DFT results

[DFT (r2SCAN)] Hg3Zn3Se2Te4 (Pmm2), Au substitutional on Hg (Au_Hg) (site 2 of 3), 1 of 6 replaced: calculated gap between filled and empty levels = 0.000 eV
[DFT-PBEsol] CaFe2Al3 (Cmcm), neutral Al-on-Fe antisite defect (Al_Fe), supercell of 24 atoms: density of states within about 0.4 eV of the Fermi level = 0.628 states/eV per atom, spin polarisation near the Fermi level = -14.12 %, net spin moment of the cell = 8.044 μB, largest spin moment on one atom = 1.595 μB
[DFT-PBEsol] Sn2Ni4SeS5 (Cm): volume = 16.7 Å³ per atom
[DFT (r2SCAN)] Ti2MoNi (P4/mmm), (110)-oriented surface, t_film = 8.7 Å: mean distance to the nearest neighbour = 2.542 Å, distance between the film's outermost nuclei = 6.622 Å, shortest distance between two atoms = 2.456 Å